MACE-MPA-0 (machine-learned potential) gives ScGaAl2N4 (space group P3m1) a lowest Γ-point phonon frequency excluding acoustic modes (imaginary reported as negative) of 96.39 cm-1.